DFT results

When CuGaCl4 (I-4) is calculated with the RPA on formation and cohesion (on r2SCAN's orbitals), the RPA formation energy is -1.11 eV per atom and the E_coh (RPA) is 2.89 eV per atom. When Co6Ta6Si (R-3m, rhombohedral) is calculated with the RPA on formation and cohesion (on r2SCAN's orbitals) (remark: from ferromagnetic hcp Co), the RPA formation energy is -0.33 eV per atom. We ran the RPA on formation and cohesion (on r2SCAN's orbitals) on vanadium dioxyfluoride (Cc, monoclinic) and found that its RPA formation energy is -2.40 eV per atom. When zinc orthotellurate (C2/c, monoclinic) is calculated with the RPA on formation and cohesion (on r2SCAN's orbitals), the RPA formation energy is -1.56 eV per atom and the E_coh (RPA) is 3.58 eV per atom.